Computed values

Task: estimate the HSE06@PBE result for a two-dimensional crystal of WMo2S6.
Answer: conduction band minimum below the vacuum level 3.7 eV

Task: estimate the DFT-PBE result for the rutile titanium(IV) oxide(110) surface (6.4 Å slab).
Answer: conduction band minimum below the vacuum level 5.0 eV
When TiO2 (rutile, P42/mnm) is measured, the electron affinity is 3.9 eV (approximate).

Task: estimate the HSE06@PBE result for a two-dimensional crystal of germanium(II) telluride (GeTe).
Answer: conduction band minimum below the vacuum level 3.2 eV

Task: estimate the HSE06@PBE result for the ordered Sn0.5Ge0.5Se(11-20) surface (space group R3m) (6.2 Å slab).
Answer: conduction band minimum below the vacuum level 4.0 eV

Task: estimate the DFT-PBE result for the Si2CGe(11-20) surface (space group P3m1) (3.5 Å slab).
Answer: conduction band minimum below the vacuum level 4.4 eV

Task: estimate the DFT-PBE result for the (11-20) surface of KYS2 (space group R-3m) (4.0 Å film).
Answer: conduction band minimum below the vacuum level 2.3 eV

Task: estimate the HSEsol result for the diamond cubic elemental silicon(111) surface (H-terminated 12.6 Å slab).
Answer: conduction band minimum below the vacuum level 3.6 eV

Task: estimate the rev-vdW-DF2 result for a sheet of SiC (space group P-6m2) (4 layers) (remark: doubtful).
Answer: conduction band minimum below the vacuum level 3.6 eV
In the lab, SiC (4H, P63mc) shows an electron affinity of 3.8 eV (approximate value).

Q: What does BLYP give for the (001) surface of YNbO4 (space group P2/c) (10.5 Å film)?
A: The conduction band minimum below the vacuum level is 3.6 eV.

Task: estimate the BLYP result for the ordered Hf0.5Zr0.5O2(100) surface (space group Pmmn) (5.3 Å slab).
Answer: conduction band minimum below the vacuum level 1.6 eV

Task: estimate the DFT (LDA) result for the ScGaO3(11-20) surface (space group R-3) (10.4 Å slab).
Answer: conduction band minimum below the vacuum level 4.0 eV

Q: What does DFT-PBEsol give for the antifluorite dimagnesium stannide(111) surface (space group Fm-3m) (7.9 Å slab)?
A: The conduction band minimum below the vacuum level is 3.2 eV.

Task: estimate the PBE+D3(BJ) result for a two-dimensional crystal of BiSbSTe2 (space group C2/m) (number of layers: 2).
Answer: conduction band minimum below the vacuum level 4.4 eV

Task: estimate the DFT-PBEsol result for the anhydrite-type NaO4Cl(001) surface (14.2 Å slab).
Answer: conduction band minimum below the vacuum level 2.1 eV

Task: estimate the DFT-PBEsol result for the (010) surface of In4AlSb5 (space group Cm) (6.9 Å film).
Answer: conduction band minimum below the vacuum level 4.6 eV

Q: What does DFT-PBE give for the (11-20) surface plane of lanthanum lutetium oxide (LaLuO3) (space group P3m1) (5.6 Å slab)?
A: The conduction band minimum below the vacuum level is 1.5 eV.

Q: What does PW91 give for the PbZnS2(010) surface (space group Cm) (3.8 Å slab) (remark: doubtful: the cells may differ in a second way, such as a distortion that only some of them made, so their differences needn't come from the stated change)?
A: The conduction band minimum below the vacuum level is 3.1 eV.

Q: What does DFT-PBEsol give for a slab cut parallel to the (11-20) plane of Y2ScAlO6 (~8 Å thick, outermost O replaced by Se)?
A: The conduction band minimum below the vacuum level is 4.2 eV.

Task: estimate the PBE+D3 result for the MgHg2Te3(100) surface (space group I-4m2) (4.6 Å slab).
Answer: conduction band minimum below the vacuum level 3.5 eV

Q: What does DFT-PBE give for the GaAl4PAs4(11-20) surface (space group R3m) (8.0 Å slab)?
A: The conduction band minimum below the vacuum level is 4.2 eV.

Q: What does rVV10 give for a sheet of MnCrAl2O4Cl4 (space group Fmm2) (1 layer) (remark: doubtful)?
A: The conduction band minimum below the vacuum level is 5.9 eV.

Task: estimate the HSE06@PBE result for the InAl2P2As(100) surface (space group Imm2) (8.0 Å slab).
Answer: conduction band minimum below the vacuum level 3.8 eV

Q: What does rev-vdW-DF2 give for a sheet of 1T-PtS2 (space group P-3m1) (1 layer)?
A: The conduction band minimum below the vacuum level is 4.8 eV.

Task: estimate the rev-vdW-DF2 result for a two-dimensional crystal of MoSTe (space group R3m) (thickness 1 layer) (remark: doubtful).
Answer: conduction band minimum below the vacuum level 5.0 eV

Q: What does DFT-PBE give for the cubic aluminum monophosphide(110) surface (5.8 Å slab)?
A: The conduction band minimum below the vacuum level is 5.1 eV.

Q: What does PBE+D3 give for the alpha-cristobalite germanium(IV) oxide(001) surface (space group P41212) (5.4 Å slab)?
A: The conduction band minimum below the vacuum level is 5.9 eV.

Q: What does HSE06@PBE give for a slab cut parallel to the (001) plane of gallium mononitride (GaN) (thickness ≈ 8 Å)?
A: The conduction band minimum below the vacuum level is 4.0 eV.

Task: estimate the DFT-HSE06 result for the CuPt-ordered InP0.5As0.5(11-20) surface (6.3 Å slab).
Answer: conduction band minimum below the vacuum level 4.4 eV

Task: estimate the HSEsol result for a two-dimensional crystal of MnPtSeS3 (remark: doubtful).
Answer: conduction band minimum below the vacuum level 5.6 eV

Task: estimate the PBE0@PBE result for the (100) surface plane of boron thiophosphate (BPS4) (space group I-4) (5.3 Å slab).
Answer: conduction band minimum below the vacuum level 2.7 eV

Task: estimate the DFT-PBE result for the (010) surface plane of iridarsenite (iridium diarsenide) (12.2 Å slab).
Answer: conduction band minimum below the vacuum level 4.9 eV

Task: estimate the HSE06@PBE result for the CaC2-type barium dioxide(001) surface (6.8 Å slab).
Answer: conduction band minimum below the vacuum level 1.5 eV